Ba4N12Te (space group R-3)
functional: r2SCAN
enthalpy of formation: -0.53 eV atom⁻¹

MgRh7 (space group Fm-3m)
functional: r2SCAN
enthalpy of formation: -0.15 eV atom⁻¹

RbNaHfS3 (space group C2/c)
functional: r2SCAN+rVV10
enthalpy of formation: -1.69 eV atom⁻¹

BiMnPtO6 (space group P42nm)
functional: r2SCAN
enthalpy of formation: -1.16 eV atom⁻¹